DFT results

With vdW-DF3-opt2, we obtain for GaCuSTe in P-3m1 a density of states within about 0.2 eV of the Fermi level of 0.658 states/eV per atom.

With LDA (VWN), we obtain for SbSO in I4/mmm (+2% [110] uniaxial strain) a density of states within about 0.2 eV of the Fermi level of 0.124 states/eV per atom.

With r²SCAN, we obtain for Al2Cr in P6/mmm a density of 4.342 g/cm³, a mean distance to the nearest neighbour of 2.499 Å, a lattice constant a of 4.270 Å, a lattice constant c of 2.567 Å and a mean distance from the Al site to its 3 nearest neighbours of 2.465 Å.

With DFT-LDA, we obtain for AuAgYMg in I4/mmm a bulk modulus of 96 GPa.

Calculations on TaMo3Au2 in Amm2 with rSCAN (remark: doubtful: it includes the strain energy of another functional's geometry) yield a formation energy of 0.1 eV/atom.

With r²SCAN, we obtain for Ba2Zn4Al2SiGe in Amm2 (-1.5% uniaxial strain along [001]) (remark: without LO-TO splitting) a highest zone-center phonon of 335 cm-1.

With r²SCAN, we obtain for CdMgBaSb2 in F222 a density of 5.542 g/cm³, a mean distance to the nearest neighbour of 3.078 Å, a mean distance from Mg to its 8 nearest neighbours of 3.064 Å and a mean distance from Cd to its 8 nearest neighbours of 3.064 Å.

With GGA-PBEsol, we obtain for Ni4PdW in F-43m a bulk modulus of 267 GPa.